Calculations on MgRuPd2 (space group P4/mmm) with HSE06 yield a computed band gap of 0.0 eV.
With r2SCAN, we obtain for AgTeF6 (space group Fm-3m) (+2.4% biaxial strain in the (111) plane) a computed band gap of 0.0 eV.
Calculations on wurtzite BeO with GW (G0W0 from HSE06) yield a computed band gap of 11.0 eV. When it is measured, the band gap is 10.5 eV.
Calculations on W₃NbSi₈ (space group Pmmm) with LDA yield a computed band gap of 0.0 eV.